Calculated properties

With HSE06 on r2SCAN geometries, we obtain for an In atom (bonded to 6 O; 3.78 Å from the defect) at interstitial H (charge -1; as H on metal; nearest metals In at 1.8 Å, In at 1.9 Å, In at 2.9 Å, In at 3.0 Å and Ga at 3.7 Å) in amorphous In-Ga oxide (In:Ga = 2:1) (remark: such values missed their lab check, which had only other elements; a learned potential made the glass; usually not the lowest form at this charge) a ¹¹⁵In C_Q of -156 MHz.

With HSE06 on r2SCAN geometries, we obtain for an In atom (bonded to 6 O; 3.88 Å from the defect) at interstitial H (charge +1; as a hydroxyl; nearest metals In at 2.4 Å, In at 2.4 Å, In at 2.5 Å, In at 2.7 Å and In at 3.5 Å) in In2O3 (amorphous) (remark: such values missed their lab check, which had only other elements; a learned potential made the glass; the structure isn't a minimum in HSE06; the sign means little, as η is near 1) a ¹¹⁵In C_Q of 158 MHz.

Calculations on an In atom (bonded to 6 O at 2.14 to 2.29 Å) in amorphous indium zinc oxide with an atomic In:Zn ratio of 5:1 (pristine, quenched model 7) with r2SCAN with semicore states (remark: such values missed their lab check, which had only other elements; a learned potential made the glass) yield a ¹¹⁵In C_Q of 175 MHz.

Calculations on an In atom (bonded to 5 O; 3.96 Å from the defect) at an O vacancy holding one H (charge +1; as H on metal; the missing O was bonded to 3 In and 1 Ga; nearest metals In at 2.3 Å, In at 2.4 Å, Ga at 2.4 Å, In at 2.5 Å and Ga at 2.8 Å) in amorphous In-Ga-Zn-O (In:Ga:Zn = 2:3:1) with LAK on r2SCAN geometries (remark: such values missed their lab check, which had only other elements; a learned potential made the glass) yield a ¹¹⁵In C_Q of 186 MHz.

With LAK on r2SCAN geometries, we obtain for an In atom (bonded to 5 O; 2.56 Å from the defect) at interstitial H (charge +1; as a hydroxyl; nearest metals Zn at 2.4 Å, Zn at 2.5 Å, In at 2.6 Å, In at 2.7 Å and In at 2.7 Å) in amorphous indium zinc oxide with an atomic In:Zn ratio of 1:3 (remark: such values missed their lab check, which had only other elements; a learned potential made the glass; the sign means little, as η is near 1) a ¹¹⁵In C_Q of 243 MHz.

With r2SCAN, we obtain for an In atom (bonded to 6 O; to 5 O without the defect; 3.64 Å from the defect) at interstitial H (charge -1; as H on metal; nearest metals Zn at 1.7 Å, Zn at 1.9 Å, Zn at 2.5 Å, Zn at 2.8 Å and Zn at 3.1 Å) in amorphous In-Ga-Zn-O (In:Ga:Zn = 2:1:3) (remark: such values missed their lab check, which had only other elements; a learned potential made the glass; usually not the lowest form at this charge; includes a lasting rearrangement of the glass) a ¹¹⁵In C_Q of 230 MHz and an electric-field-gradient (EFG) asymmetry η of 0.72.

Calculations on an In atom (bonded to 5 O; to 6 O without the defect; 2.62 Å from the defect) at an O vacancy holding one H (charge -1; as H on metal; the missing O was bonded to 3 In and 1 Ga; nearest metals Ga at 1.9 Å, In at 2.4 Å, In at 2.6 Å, In at 2.7 Å and In at 3.1 Å) in amorphous indium gallium oxide with an atomic In:Ga ratio of 1:1 with LAK on r2SCAN geometries (remark: such values missed their lab check, which had only other elements; a learned potential made the glass; it may ionize in a larger cell; metals trap two of the electrons, and in HSE06 such forms are almost never as stable as charge +1; includes a lasting rearrangement of the glass) yield a ¹¹⁵In C_Q of 217 MHz.

With LAK on r2SCAN geometries, we obtain for an In atom (neighbours O at 2.07, 2.09, 2.27 and 2.31 Å; H at 1.80 Å; nearest metal In at 3.09 Å; 1.8 Å from the defect) at interstitial H (charge -1; as H on metal; nearest metals In at 1.8 Å, In at 2.0 Å, Ga at 2.9 Å, In at 3.1 Å and In at 3.3 Å) in amorphous In-Ga oxide (In:Ga = 3:1) (remark: such values missed their lab check, which had only other elements; a learned potential made the glass; usually not the lowest form at this charge) a ¹¹⁵In C_Q of -274 MHz and an electric-field-gradient (EFG) asymmetry η of 0.71.

Calculations on an In atom (bonded to 6 O; 3.24 Å from the defect) at an O vacancy holding one H (charge -1; as H on metal; the missing O was bonded to 2 In and 2 Zn; nearest metals Zn at 1.7 Å, In at 1.9 Å, Zn at 2.2 Å, In at 2.4 Å and Zn at 3.3 Å) in amorphous In-Ga-Zn oxide (In:Ga:Zn = 3:1:1) with r2SCAN (remark: such values missed their lab check, which had only other elements; a learned potential made the glass; it may ionize in a larger cell; metals trap two of the electrons, and in HSE06 such forms are almost never as stable as charge +1; the sign means little, as η is near 1) yield a ¹¹⁵In C_Q of -187 MHz and an electric-field-gradient (EFG) asymmetry η of 0.94.

With r2SCAN, we obtain for an In atom (bonded to 5 O; 3.81 Å from the defect) at an O vacancy holding two H (charge 0; as two H on metals; the missing O was bonded to 3 In and 1 Zn; nearest metals Zn at 1.9 Å, In at 2.1 Å, In at 2.2 Å, In at 2.8 Å and In at 3.0 Å) in amorphous indium zinc oxide with an atomic In:Zn ratio of 1:1 (remark: such values missed their lab check, which had only other elements; a learned potential made the glass) a ¹¹⁵In C_Q of -194 MHz and an electric-field-gradient (EFG) asymmetry η of 0.89.

With LAK on r2SCAN geometries, we obtain for an In atom (bonded to 5 O at 2.06 to 2.20 Å) (the lower in coupling of 2 such) in amorphous In-Ga-Zn-O (In:Ga:Zn = 3:2:1) (pristine, quenched model 8) (remark: such values missed their lab check, which had only other elements; a learned potential made the glass; the sign means little, as η is near 1) a ¹¹⁵In C_Q of 173 MHz.

Calculations on an In atom (bonded to 6 O at 2.01 to 2.52 Å) in amorphous indium gallium oxide with an atomic In:Ga ratio of 1:5 (pristine, quenched model 3) with LAK on r2SCAN geometries (remark: such values missed their lab check, which had only other elements; a learned potential made the glass) yield a ¹¹⁵In C_Q of -377 MHz.

With HSE06 on r2SCAN geometries, we obtain for an In atom (with a share of the trapped electrons; neighbours O at 2.08, 2.17 and 2.19 Å; nearest metal Ga at 2.67 Å; 1.57 Å from the defect) at an O vacancy (charge 0; the missing O was bonded to 1 In, 1 Ga and 1 Zn; nearest metals Ga at 1.5 Å, In at 1.6 Å, Zn at 2.2 Å, Ga at 3.3 Å and Ga at 3.6 Å) in amorphous In-Ga-Zn-O (In:Ga:Zn = 1:4:1) (remark: such values missed their lab check, which had only other elements; a learned potential made the glass) a ¹¹⁵In C_Q of -360 MHz and an electric-field-gradient (EFG) asymmetry η of 0.46.

Calculations on an In atom (bonded to 6 O; 2.75 Å from the defect) at interstitial H (charge -1; as a hydroxyl; nearest metals In at 2.5 Å, In at 2.7 Å, In at 2.8 Å, In at 3.2 Å and In at 3.3 Å) in amorphous In-Ga-Zn-O (In:Ga:Zn = 4:1:1) with HSE06 on r2SCAN geometries (remark: such values missed their lab check, which had only other elements; a learned potential made the glass; metals trap two of the electrons, and in HSE06 such forms are almost never as stable as charge +1; includes a lasting rearrangement of the glass) yield a ¹¹⁵In C_Q of 224 MHz.

Calculations on an In atom (bonded to 5 O; 3.70 Å from the defect) at interstitial H (charge -1; as H on metal; nearest metals In at 1.8 Å, In at 2.0 Å, Zn at 2.9 Å, Zn at 3.1 Å and In at 3.4 Å) in amorphous indium zinc oxide with an atomic In:Zn ratio of 2:1 with LAK on r2SCAN geometries (remark: such values missed their lab check, which had only other elements; a learned potential made the glass; usually not the lowest form at this charge) yield a ¹¹⁵In C_Q of -297 MHz.

Calculations on an In atom (bonded to 6 O; 3.77 Å from the defect) at an O vacancy holding one H (charge -1; as H on metal; the missing O was bonded to 1 In and 2 Zn; nearest metals Zn at 1.8 Å, Zn at 2.0 Å, In at 2.1 Å, In at 3.3 Å and Ga at 3.4 Å) in amorphous In-Ga-Zn-O (In:Ga:Zn = 3:1:2) with HSE06 on r2SCAN geometries (remark: such values missed their lab check, which had only other elements; a learned potential made the glass; it may ionize in a larger cell; metals trap two of the electrons, and in HSE06 such forms are almost never as stable as charge +1) yield a ¹¹⁵In C_Q of 233 MHz.

Calculations on an In atom (bonded to 6 O at 2.14 to 2.29 Å) in amorphous In-Ga-Zn-O (In:Ga:Zn = 5:1:3) (pristine, quenched model 6) with LAK on r2SCAN geometries (remark: such values missed their lab check, which had only other elements; a learned potential made the glass) yield a ¹¹⁵In C_Q of -137 MHz.

With LAK on r2SCAN geometries, we obtain for an In atom (bonded to 5 O; to 6 O without the defect; 2.35 Å from the defect) at an O vacancy (charge 0; the missing O was bonded to 2 In, 1 Ga and 1 Zn; nearest metals Ga at 2.2 Å, Zn at 2.2 Å, In at 2.3 Å, In at 2.6 Å and In at 3.0 Å) in amorphous In-Ga-Zn oxide (In:Ga:Zn = 2:1:1) (remark: such values missed their lab check, which had only other elements; a learned potential made the glass; includes a lasting rearrangement of the glass) a ¹¹⁵In C_Q of 161 MHz.

With LAK on r2SCAN geometries, we obtain for an In atom (bonded to 6 O; 3.76 Å from the defect) at an O vacancy holding two H (charge +2; as one H on metal and a hydroxyl; the missing O was bonded to 1 In and 3 Zn; nearest metals Zn at 1.9 Å, Zn at 2.0 Å, In at 2.2 Å, Zn at 2.2 Å and Zn at 2.8 Å) in amorphous indium zinc oxide with an atomic In:Zn ratio of 1:2 (remark: such values missed their lab check, which had only other elements; a learned potential made the glass; the sign means little, as η is near 1) a ¹¹⁵In C_Q of -147 MHz.

Calculations on an In atom (bonded to 5 O; 2.87 Å from the defect) at interstitial H (charge +1; as a hydroxyl; nearest metals Ga at 2.5 Å, In at 2.9 Å, In at 2.9 Å, Ga at 3.0 Å and Ga at 3.2 Å) in amorphous indium gallium oxide with an atomic In:Ga ratio of 1:2 with LAK on r2SCAN geometries (remark: such values missed their lab check, which had only other elements; a learned potential made the glass; the structure isn't a minimum in HSE06) yield a ¹¹⁵In C_Q of -218 MHz.

With LAK on r2SCAN geometries, we obtain for an In atom (bonded to 6 O; 3.99 Å from the defect) at an O vacancy holding two H (charge +2; as one H on metal and a hydroxyl; the missing O was bonded to 2 In, 1 Ga and 1 Zn; nearest metals Zn at 2.0 Å, In at 2.2 Å, In at 2.3 Å, Ga at 2.5 Å and In at 3.4 Å) in amorphous In-Ga-Zn-O (In:Ga:Zn = 1:2:1) (remark: such values missed their lab check, which had only other elements; a learned potential made the glass) a ¹¹⁵In C_Q of -260 MHz.

Calculations on an In atom (bonded to 4 O; 2.52 Å from the defect) at two interstitial H from a split H2 (charge 0; as one H on metal and a hydroxyl; the metals nearest to either H are Zn at 1.9 Å, In at 1.9 Å, Ga at 2.4 Å, In at 2.5 Å and Zn at 3.2 Å) in low-density amorphous structure of InGaZnO4 at 4.75 grams per cubic centimetre with HSE06 on r2SCAN geometries (remark: such values missed their lab check, which had only other elements; a learned potential made the glass; the sign means little, as η is near 1) yield a ¹¹⁵In C_Q of -347 MHz.

With HSE06 on r2SCAN geometries, we obtain for an In atom (bonded to 5 O; 3.79 Å from the defect) at an O vacancy with one H 3.1 Å away (charge -1; as H on metal; the missing O was bonded to 4 In; the metals nearest to the vacant site are In at 1.7 Å, In at 1.9 Å, In at 2.2 Å, In at 3.1 Å and In at 3.7 Å) in amorphous In-Ga-Zn-O (In:Ga:Zn = 10:1:1) (remark: such values missed their lab check, which had only other elements; a learned potential made the glass; it may ionize in a larger cell; metals trap two of the electrons, and in HSE06 such forms are almost never as stable as charge +1) a ¹¹⁵In C_Q of 198 MHz.

Calculations on an In atom (bonded to 5 O and 1 H; to 6 O without the defect; 2.22 Å from the defect) at an O vacancy holding two H (charge 0; as two H on metals; the missing O was bonded to 3 In and 1 Zn; nearest metals In at 2.0 Å, Zn at 2.1 Å, In at 2.2 Å, In at 2.3 Å and Zn at 3.6 Å) in amorphous In-Ga-Zn-O (In:Ga:Zn = 2:1:2) with LAK on r2SCAN geometries (remark: such values missed their lab check, which had only other elements; a learned potential made the glass) yield a ¹¹⁵In C_Q of 188 MHz.